First-principles data

According to ωB97X-D3(BJ), the homogeneous gas-phase protolytic reaction between MoO(OH)3Cl and H2O producing MoO(OH)4 and HCl has a Mo-Cl distance (reacting bond in the first reactant) of 2.39 Å, a Mo-Cl Mayer bond order (reacting bond in the first reactant) of 0.86, a Hirshfeld charge on the Mo in the first reactant of 0.99 e, a H-O distance (reacting bond in the second reactant) of 0.96 Å and a H-O Mayer bond order (reacting bond in the second reactant) of 1.00.

At the rev-vdW-DF2 level, SiHCl3 adsorbed on Si-terminated NbSi2(10-12) precovered with 13.7 Si per nm² (1.53 nm² cell) (remark: the layer has a lower arrangement that the search missed) shows a net Bader charge on the adsorbate of -0.07 e, a work function change on adsorption of 0.08 eV and a highest harmonic wavenumber of the adsorbate of 2210 cm-1.

According to DFT-PBEsol, Nb solute atom at the [1-10]-axis Σ11 symmetric tilt CSL boundary on the (113) plane of fcc Rh (one solute atom per 0.84 nm²) (remark: the same calculation in r2SCAN missed its lab check) has a segregation energy from a substitutional site in bulk Rh (negative if bound) (most stable site) of -0.06 eV.

At the DFT-HSE06 level, a hydrogen interstitial defect neighboring a calcium dopant on an yttrium site in cubic Y2O3 (Ia-3) (charge -1, spin 1/2, on the Y site with 6 O at a mean 2.28 Å, about C1 symmetry, nucleus: O with 4 Y at 2.25 to 2.32 Å, 2.76 Å from the atom with the most spin) (remark: this charge is never the stable one) shows a principal ¹⁷O hyperfine value (smallest in size) of -2.46 MHz, a principal ¹⁷O hyperfine value (middle in size) of -2.51 MHz, a principal ¹⁷O hyperfine value (largest in size) of -15.0 MHz and a core-polarization part of the isotropic ¹⁷O hyperfine coupling of 3.33 MHz.

At the PBE0-D3(BJ)/SMD//B3LYP-D4 level, H3O⁺-mediated Si–N hydrolysis in the SiN_x cluster model Si(NHSiH3)2(OH)-NHSiH3 in aqueous acid (3 further explicit waters, etchant at 1 mol/L, an alternative to the lowest path found, associative path) (remark: this method missed its lab check; ωB97M-V's Si-N barriers are far below those from measured etch rates) shows a Gibbs energy barrier at 25 °C (largest rise from the reactants or any minimum reached first) of 56.2 kJ/mol.

At the r2SCAN-D4/SMD//B3LYP-D4 with no outer waters and a literature proton hydration energy level, the aqueous [MoOF(OH)3(H2O)]⁻/[MoF(OH)5]²⁻ couple (remark: the same calculation in ωB97M-V/SMD missed its lab check; the method's mean absolute error on like measurements is 0.26 V) shows a standard reduction potential vs SHE of -1.63 V.

At the r2SCAN+rVV10 level, an F atom (bonded to C, and to Ti of the surface) of intact adsorbed CHF3 on clean (101) face of TiO2 in the anatase structure (coverage 0.86 per nm²) shows a bond length F-C of 1.39 Å, a bond length F-Ti (to the surface) of 2.37 Å and a height above the adsorbate-free surface's top heavy atom of 1.4 Å.

According to HSE06 on r2SCAN geometries, BAs (F-43m) with Ge on 1.56% of the As sites (5.7×10²⁰ cm⁻³) (periodic array of neutral dopants, at the undoped r2SCAN lattice, no spin-orbit coupling) (remark: not checked against measurements) has a shift of the valence band edge on doping (aligned at the host's cores) of 0.114 eV, a spectral weight kept by the valence band edge of 96 %, a share of the valence band edge on Ge of 2.9 %, a shift of the conduction band edge on doping (aligned at the host's cores) of 0.038 eV, a spectral weight kept by the conduction band edge of 99 % and a share of the conduction band edge on Ge of 0.5 %.

According to RPBE, Nb5B6 (Cmmm) (with the a axis shorter than b) (remark: not checked against measurements) has a squared Drude plasma energy (along a) of 25.6 eV², a squared Drude plasma energy (along b) of 24.1 eV² and a squared Drude plasma energy (along c) of 21.0 eV².

At the DD-PBE0 on HSE06 geometries level, Al on B's site next to Be on B's site in h-BN (P63/mmc) (at the measured lattice, charge 0, spin 1/2, about C1 symmetry) shows a net spin on all the Al atoms of 0.01 electrons, a net spin on all the B atoms of 0.01 electrons, a net spin on all the Be atoms of 0.01 electrons and a net spin on all the N atoms of 0.97 electrons.

According to HSE06 (partly with r2SCAN force constants) + T-matrix, Bi on Al's site in alpha-Al2O3 (R-3c) (neutral) (remark: not checked against measurements) has a lowest resonant phonon-scattering frequency (sharp or broad, from the scattering phase shifts) of 2.9 THz.

At the DFT-r2SCAN level, a nitrogen dopant on an oxygen site neighboring a lanthanum dopant on a hafnium site in polar orthorhombic HfO2 (Pca2_1) (in its lowest form at each charge) (remark: not checked against measurements) shows a relaxation volume (charge 0) of 14.5 Å³, a slope of the formation energy with tensile biaxial strain in the (001) plane (charge 0) of -195 meV/% and a slope of the formation energy with tensile strain under uniaxial stress along [100] (charge 0) of -97 meV/%.

At the PBEsol ΔSCF on r2SCAN+rVV10 geometries level, an F atom (bonded to Mo; one of 2 alike) of intact adsorbed MoF6 on clean MgO(100) (coverage 0.71 per nm²) (remark: not checked against measurements; a bond of the surface opens; less sure, as electrons probably drifted into a level that the hole pulls down) shows a core-level F 1s binding-energy shift (relative to F bonded to Mo in gaseous MoF6) of -3.94 eV.

At the LAK on r2SCAN geometries level, an O atom (neighbours Zn at 1.88 Å (which has 3 O), Zn at 1.99 Å (4 O), Zn at 2.14 Å (4 O), In at 2.20 Å (6 O); 3.05 Å from the defect) at an O vacancy (charge +2; the missing O was bonded to 4 Zn; nearest metals Zn at 2.0 Å, Zn at 2.1 Å, Zn at 2.3 Å, Zn at 2.5 Å and Zn at 3.5 Å) in amorphous indium-zinc oxide (1:2 In:Zn) (remark: such values missed their lab check; a learned potential made the glass; includes a lasting rearrangement of the glass) shows a quadrupole coupling C_Q of ¹⁷O of -1.76 MHz and a field-gradient asymmetry η of 0.65.

According to r2SCAN ΔSCF on r2SCAN+rVV10 geometries, a Si atom (in C3H9Si; bonded to 3 C, and to Pd of the surface) of reacted SiHMe3 (split into C3H9Si (on Pd) and H (on Pd)) on bare Pd(111) (coverage 0.95 per nm²) (remark: not checked against measurements; other products may be lower) has a core-level Si 2p3/2 binding-energy shift (relative to Si bonded to H and 3 C in gaseous SiHMe3, after adding the adsorbate-free surface's work function) of -1.55 eV, an initial-state part of the Si 2p3/2 shift (relative to Si bonded to H and 3 C in gaseous SiHMe3, after adding the adsorbate-free surface's work function) of 1.23 eV and a final-state (screening) part of the Si 2p3/2 shift (relative to Si bonded to H and 3 C in gaseous SiHMe3, after adding the adsorbate-free surface's work function) of -2.78 eV.

According to DFT-HSE06, Au on Ge's site in rutile GeO2 (P42/mnm) (net spin 0 μB at charge +1 and 1 μB at charge 0, in a metastable form at charge 0) (remark: such energies were too low in their lab check) has a vertical emission energy if radiative (electron capture at charge +1) of 0.66 eV, a vertical photoionization energy (electron release from charge 0) of 2.91 eV, a vertical emission energy if radiative (hole capture at charge 0) of 0.86 eV and a vertical photoionization energy (hole release from charge +1) of 3.12 eV.

At the r2SCAN on r2SCAN+rVV10 geometries level, a C atom (in C11H22HfN3; bonded to H, 2 C and Hf; one of 4 alike) of reacted HfCp(NMe2)3 (split into C11H22HfN3 (on N and Si) and H (on N)) on bare β-Si3N4(0001) (coverage 0.67 per nm²) (remark: the surface is metastable, as it has a lower form; other products may be lower) shows a Bader charge of C (ground state) of -0.24 e, a Bader charge of C (with the core hole, counting its charge) of -1.31 e, an adsorbate's gain of Bader electrons with the core hole (which overstates the charge transfer) of 0.19 and a range of the initial-state C 1s shifts over the like atoms (highest less lowest) of 0.41 eV.

At the binary-encounter-Bethe (BEB) theory on G0W0 levels//ωB97X-D3(BJ) level, gaseous MgPh2 (name: diphenylmagnesium) (remark: not checked against measurements) shows an electron energy at the peak of the ionization cross section of 68 eV.

According to DFT-PBEsol, the band of the Si-H stretch of SiH3 bonded to Si (mixed with the Si-H stretch of SiH3 bonded to C; one mode per cell) at the reacting site after the step Si2H6(g) → SiH3* + SiH3* (at the two atoms of one dimer (bare Si and bare C)) on (001) face of silicon (2×1 structure, rest of the surface covered with H) (2.4 nm² cell) (remark: the product may have lower forms) has a mean length of the stretching bonds of 1.500 Å.

According to DFT-r2SCAN, Al-site Au in the core of the 30° Al-core Shockley partial in AlSb (F-43m) (Burgers vector 1/6⟨112⟩, line along ⟨110⟩, glide plane (111), core structure: glide set, with its core atoms paired along the line, one defect per 17.5 Å of line) has a distance from Au to its nearest atom (at the core, charge 0) of 2.53 Å, a Löwdin charge of Au (at the core, charge 0) of 0.56 e, a distance of its best site from the core's centre (charge 0) of 0.6 Å and an excess Voronoi volume of its best site in the clean core (charge 0) of -2.9 %.

According to DFT-r2SCAN, wurtzite BeO containing 16.7 at.% magnesium relative to total cations (stress-free, one quasi-random Be40Mg8O48 cell, uniform polarization reversal through the layered hexagonal structure) (remark: the same calculation in r2SCAN+rVV10 missed its lab check; real films switch at far lower fields) has an intrinsic coercive field from the path's steepest slope (forward) of 42.2 MV/cm and an intrinsic coercive field from the path's steepest slope (backward) of 42.9 MV/cm.

According to HISS, a Si dangling bond back-bonded to three C atoms near the interface of SiO2 on the polar faces of 4H-SiC (model 3) (0.6 Å into the 4H-SiC from interface 1, the Si face, (0001), of 4H-SiC against SiO2, total charge -1, reaction: Si-H + H in a bond of the channel → bare Si + H2) (remark: one path at one site in one model; the bonds that change differ from those named; the same calculation in HSE06 missed its lab check) has an energy of the initial state relative to the neutral dangling bond alone, H2 in the gas and an electron at the conduction edge of 4H-SiC of -1.16 eV, an energy of the transition state relative to the neutral dangling bond alone, H2 in the gas and an electron at the conduction edge of 4H-SiC of 0.62 eV and an energy of the final state relative to the neutral dangling bond alone, H2 in the gas and an electron at the conduction edge of 4H-SiC of -0.39 eV.

According to DFT-HSE06, near-interface N vacancy in Al2SiO5/GaN(0001) (6.1 Å into the GaN from interface 2, the N face, (000-1), of GaN against Al2SiO5, at a site bonded to 4 Ga) (remark: one site in one model; a metastable level; this method missed its lab check) has a transition level above valence band of amorphous Al2SiO5 (0/-1) of 4.16 eV and a transition level below conduction band of amorphous Al2SiO5 (0/-1) of 1.56 eV.

According to ωB97M-V/SMD//B3LYP-D4, the wet chemical oxidation of the Si-Ge bond in SiGe (cluster model SiH2(GeH3)-GeH3) by aqueous H2O2 (4 further explicit waters, etchant at 1 mol/L, one-step oxidation) (remark: this method missed its lab check) has a Gibbs energy of the reactant complex relative to the separated reactants (25 °C) of 24.9 kJ/mol, a Gibbs energy of the transition state relative to the separated reactants (Si-O forms, Ge-O forms, Si-Ge breaks, O-O breaks and 4 H transfers, 25 °C) of 129.0 kJ/mol and a Gibbs energy of the product complex relative to the separated reactants (25 °C) of -401.2 kJ/mol.